DFT results

Calculations on tetragonal Ga3AsSb2 [I-4m2, No. 119] (under biaxial strain of +3% in the (001) plane) with DFT-LDA yield an E_strained − E_unstrained of 12.42 meV per atom and a mean in-plane stress (negative in compression) of 2.572 GPa.
With GGA-PBE, we obtain for monoclinic GeCSe4 [Cc, No. 9] (+1.12% shear deformation between [100] and [010]) an E_strained − E_unstrained of 0.151 meV per atom and a shear stress component of 0.156 GPa.
With GGA-PBEsol, we obtain for trigonal ordered Si0.5Ge0.5 [P-3m1, No. 164] (-4.5% uniaxial strain parallel to [0001]) an E_strained − E_unstrained of 24.04 meV per atom and a σ_uniaxial (tensile > 0) of -7.820 GPa.
With PBE+SOC, we obtain for rock-salt NaBr [Fm-3m] (-1.5% biaxial strain in the (111) plane) an E_strained − E_unstrained of 1.510 meV per atom and a mean in-plane stress (negative in compression) of -0.539 GPa.